compound	symmetry	case	method	binding energy with respect to E<sub>F</sub> [eV]	ΔBE [eV]	initial-state shift [eV]	final-state contribution to the core-level shift [eV]
Ta<sub>3</sub>SiN<sub>4</sub>	Pm-3m, no. 221	1s core orbital of nitrogen, reference: TiN, in space group 225	r²SCAN	398.37	1.20	1.18	0.03